First-principles data

* Na2PbMgF6 in R3: r2SCAN volume 14.1 Å³/atom